Calculated properties

When the (11-20) surface of PbSnSSe (R3m) (4.3 Å film) is calculated with PBE, the surface energy per unit area is 0.13 J/m2.
When the (110) surface of TaVRu2 (P4/mmm) (8.3 Å film) is calculated with rSCAN (remark: doubtful: it includes the strain energy of another functional's geometry), the surface energy per unit area is 2.77 J/m2.
When the (11-20) surface of B2 N1 P1 (R3m) (8.7 Å thick) is calculated with PBE, the surface energy per unit area is 0.39 J/m2.
When the (110) surface of RuCo3Ni2 (Pmmm) (6.1 Å film) is calculated with PET-OMat-S (machine-learned potential), the surface energy per unit area is 2.07 J/m2.